At the SevenNet-l3i5 (machine-learned potential) level, WC-type niobium mononitride (P-6m2) shows an energy relative to the P63/mmc (form 1) structure of -202.9 meV/atom.